DFT-PBEsol run on AuLa₂Pt (Amm2), (010) face, 5.9 Å thin film finished: density of states within about 0.2 eV of the Fermi level = 0.761 states/eV per atom